{"formula": "Si (elemental silicon)", "case": "B_Si-Fe_i, net magnetization 4 μB (q = +1), 3 μB (q = 0)", "xc": "HISS", "remark": "such values missed their lab check", "relaxation energy in charge state +1, from the equilibrium geometry of charge state 0 [eV]": 0.10, "Huang–Rhys S of the final charge state +1 after a vertical transition at the geometry of charge state 0": 4.1, "energy of the effective phonon mode at charge +1, 1D configuration coordinate for the +1/0 transition [meV]": 26, "relaxation energy in charge state 0, from the equilibrium geometry of charge state +1 [eV]": 0.11, "Huang–Rhys S of the final charge state 0 after a vertical transition at the geometry of charge state +1": 4.2, "energy of the effective phonon mode at charge 0, 1D configuration coordinate for the +1/0 transition [meV]": 27}
{"formula": "quartz (silicon dioxide)", "sg": "P3_221", "case": "S_O-Sn_Si, spin magnetic moments of 1 and 0 μB in charge states +3 and +2, respectively, metastable in charge state +2", "xc": "HISS", "remark": "it has rearranged away from the named sites; one charge is never the lowest (negative U); an unsure charge correction; such values missed their lab check", "relaxation energy in charge state +3, from the equilibrium geometry of charge state +2 [eV]": 1.64, "Huang–Rhys S of the final charge state +3 after a vertical transition at the geometry of charge state +2": 63, "energy of the effective phonon mode at charge +3, 1D configuration coordinate for the +3/+2 transition [meV]": 22, "relaxation energy in charge state +2, from the equilibrium geometry of charge state +3 [eV]": 1.56, "Huang–Rhys S of the final charge state +2 after a vertical transition at the geometry of charge state +3": 62, "energy of the effective phonon mode at charge +2, 1D configuration coordinate for the +3/+2 transition [meV]": 21}
{"formula": "sinoite (disilicon dinitride oxide)", "case": "B_Si defect, net magnetization 1 μB (q = 0), 0 μB (q = -1)", "xc": "DFT-HSE06", "remark": "such values missed their lab check", "relaxation energy in charge state 0, from the equilibrium geometry of charge state -1 [eV]": 0.71, "Huang–Rhys S of the final charge state 0 after a vertical transition at the geometry of charge state -1": 9.2, "energy of the effective phonon mode at charge 0, 1D configuration coordinate for the 0/-1 transition [meV]": 65, "relaxation energy in charge state -1, from the equilibrium geometry of charge state 0 [eV]": 1.07, "Huang–Rhys S of the final charge state -1 after a vertical transition at the geometry of charge state 0": 13, "energy of the effective phonon mode at charge -1, 1D configuration coordinate for the 0/-1 transition [meV]": 77}
{"formula": "4H-carborundum", "case": "N_C-v_Si, hexagonal C site plus cubic (k) Si site, M(q = -1) = 2 μ_B, M(q = -2) = 1 μ_B", "xc": "DFT-HSE06", "remark": "such values missed their lab check", "relaxation energy in charge state -1, from the equilibrium geometry of charge state -2 [eV]": 0.33, "Huang–Rhys S of the final charge state -1 after a vertical transition at the geometry of charge state -2": 4.6, "energy of the effective phonon mode at charge -1, 1D configuration coordinate for the -1/-2 transition [meV]": 62, "relaxation energy in charge state -2, from the equilibrium geometry of charge state -1 [eV]": 0.32, "Huang–Rhys S of the final charge state -2 after a vertical transition at the geometry of charge state -1": 4.2, "energy of the effective phonon mode at charge -2, 1D configuration coordinate for the -1/-2 transition [meV]": 67}